Computed values

1. Sr2SnSiGe (Pm): r2SCAN min. optical phonon freq. at Γ (imag. as negative) 72.48 cm-1